DFT results

Calculations on intermetallic BaCa₂Bi₂ (space group P3̄m1) (at 600 K) with r²SCAN+rVV10 yield a median free path ℓ of the phonons that carry heat of 17 nm, a median group velocity vg of the heat carriers of 1.6 km s⁻¹ and a median relaxation time of heat-carrying phonons of 10 ps.
With r²SCAN, we obtain for chalcopyrite MgSiN₂ (at 300 K) a median free path ℓ of the phonons that carry heat of 120 nm, a median group velocity vg of the heat carriers of 5.9 km s⁻¹ and a median relaxation time of heat-carrying phonons of 18 ps.
With r²SCAN, we obtain for Ag₂Na₄AsP (space group Amm2) (at 300 K) a median free path ℓ of the phonons that carry heat of 11 nm, a median group velocity vg of the heat carriers of 2.1 km s⁻¹ and a median relaxation time of heat-carrying phonons of 5.1 ps.
Calculations on Mn₂GeSe₄ (space group I4̄2m) (at 300 K) with r²SCAN+rVV10 yield a median free path ℓ of the phonons that carry heat of 49 nm, a median group velocity vg of the heat carriers of 1.7 km s⁻¹ and a median relaxation time of heat-carrying phonons of 24 ps.
Calculations on skutterudite Ir₂Sn₃Se₃ (at 300 K) with r²SCAN yield a median free path ℓ of the phonons that carry heat of 170 nm, a median group velocity vg of the heat carriers of 2.4 km s⁻¹ and a median relaxation time of heat-carrying phonons of 68 ps.
With r²SCAN+U, we obtain for orthorhombic FeErO₃ (at 300 K) a median free path ℓ of the phonons that carry heat of 54 nm, a median group velocity vg of the heat carriers of 2.9 km s⁻¹ and a median relaxation time of heat-carrying phonons of 15 ps.
With r²SCAN+U, we obtain for bismuth manganese vanadium oxide (BiMnVO₅) (space group P1̄) (at 300 K) a median free path ℓ of the phonons that carry heat of 40 nm, a median group velocity vg of the heat carriers of 2.2 km s⁻¹ and a median relaxation time of heat-carrying phonons of 17 ps.
With r²SCAN, we obtain for CaGeO₃ garnet (at 600 K) a median free path ℓ of the phonons that carry heat of 22 nm, a median group velocity vg of the heat carriers of 3.7 km s⁻¹ and a median relaxation time of heat-carrying phonons of 5.1 ps.